Ca3Bi4 [Fdd2]; r2SCAN meta-GGA; K0: 32 GPa
Ca3ZnO4 [Cm]; r2SCAN meta-GGA; K0: 88 GPa
Sc2Fe2Si2C [C2/m]; r2SCAN meta-GGA; K0: 152 GPa
Th5BS4 [I4/m]; r2SCAN meta-GGA; K0: 116 GPa
Sc3GaO6 [R-3], no spin; r2SCAN meta-GGA; K0: 190 GPa
CuInGeSe4 [I-4]; r²SCAN+rVV10; K0: 40 GPa
Y2MoO6 [C2/c]; r²SCAN+U; K0: 127 GPa
Dy4Hg5Zn2 [P2/m]; r²SCAN+rVV10; K0: 75 GPa
La3AlC [Pm-3m]; r²SCAN+rVV10; K0: 59 GPa
Ho3FeO6 [R-3]; r2SCAN meta-GGA; K0: 165 GPa
CsHg2Br4 [P1]; r²SCAN+rVV10; K0: 12 GPa
TiW7 [Im-3m]; r2SCAN meta-GGA; K0: 295 GPa
Cr3O8 [C2/m]; r²SCAN+U+rVV10; K0: 37 GPa
Mg2PdIn [F-43m]; r2SCAN meta-GGA; K0: 81 GPa
Sr4Ga3Ge [Amm2]; r2SCAN meta-GGA; K0: 34 GPa
Hf2AuAl3 [R-3m]; r2SCAN meta-GGA; K0: 142 GPa